Simulation summary

rhombohedral Cd<sub>4</sub>Zn<sub>3</sub>S<sub>6</sub>Se (space group R3m, No. 160) / r²SCAN / cell volume per atom: 23.3 Å³/atom